First-principles data

crystal & symmetry & system & method & remark & result \\
\hline
InNi4La2Si3 & P-4m2 & - & TASK & - & density of electronic states g(E) within roughly 0.2 eV on either side of the Fermi level 0.597 states/eV per atom \\
Au2Hf & I4/mmm & - & GGA-PBEsol & - & density of electronic states g(E) within roughly 0.2 eV on either side of the Fermi level 0.481 states/eV per atom; mean carrier speed at the Fermi energy 3.105 10⁵ m/s \\
Al2WZr2 & P4/mbm & in the Zr2WSi2 lattice & r²SCAN+SOC & - & density of electronic states g(E) within roughly 0.2 eV on either side of the Fermi level 0.652 states/eV per atom \\
Co4Sc5Ge & P4/mmm & - & r2SCAN meta-GGA & - & density of electronic states g(E) within roughly 0.2 eV on either side of the Fermi level 0.311 states/eV per atom; degree of spin polarisation around E_F 21.40 %; modulus of rigidity (Hill average) 59.75 GPa; Young's modulus (Voigt–Reuss–Hill average) 148.8 GPa; C11 177.7 GPa; C12 51.70 GPa \\
Pd3Co & P4/nmm & - & BEEF-vdW & - & density of electronic states g(E) within roughly 0.2 eV on either side of the Fermi level 1.363 states/eV per atom; degree of spin polarisation around E_F -36.38 % \\
Mo3Sn & Pm-3n & on the lattice of Cr3Sn & v2-sregTM & - & density of electronic states g(E) within roughly 0.2 eV on either side of the Fermi level 0.385 states/eV per atom \\
GaIr3Mg2 & R-3m & - & optB88-vdW+SOC & - & density of electronic states g(E) within roughly 0.2 eV on either side of the Fermi level 0.859 states/eV per atom \\
UAl2 & Fd-3m & +1.6% uniaxial strain along [001] & r²SCAN+SOC & - & density of electronic states g(E) within roughly 0.2 eV on either side of the Fermi level 1.310 states/eV per atom; highest spin moment of any atom 2.323 μB; magnitude of the largest atomic orbital magnetic moment 1.790 μB \\
Pt3Ti2 & Cmcm & - & GGA-PBEsol & - & density of electronic states g(E) within roughly 0.2 eV on either side of the Fermi level 0.648 states/eV per atom \\
AgMg2SrSi & I4mm & - & optPBE-vdW & - & density of electronic states g(E) within roughly 0.2 eV on either side of the Fermi level 0.414 states/eV per atom \\
Hf6CN2 & P-31m & -0.5% biaxial strain parallel to (10-10) & r²SCAN-L & - & density of electronic states g(E) within roughly 0.2 eV on either side of the Fermi level 0.806 states/eV per atom \\
Al2Li5Ca2 & P4/mmm & - & rSCAN & doubtful & density of electronic states g(E) within roughly 0.2 eV on either side of the Fermi level 0.480 states/eV per atom \\